Calculated properties

Crystal & Symmetry & Case & Theory & Remark & A_iso(⁶⁹Ga) [MHz] & Dipolar hyperfine coupling T(⁶⁹Ga) (A∥ = A_iso + 2T) [MHz] \\
\hline
beta-Ga2O3 & C2/m & Ca on Ga's site next to interstitial Ga, charge +1, spin 1/2, on the Ga site with 6 O at a mean 2.00 Å, about C1 symmetry, nucleus: Ga with 4 O at 1.86 to 1.93 Å and 1 Ga at 2.47 Å, part of the defect, 2.47 Å from the atom with the most spin & DD-PBE0 on HSE06 geometries & this charge is never the stable one; the isotropic part lacks core polarization & 1040 & 50.9 \\
wurtzite GaN & P63mc & Be on Ga's site next to Mn on Ga's site, charge -1, spin 2, about Cs symmetry, nucleus: Ga with 4 N at 1.93 to 1.95 Å, 3.19 Å from the atom with the most spin, mean of 2 alike & PBEsol on HSE06 geometries & the isotropic part lacks core polarization & 15.1 & 0.86 \\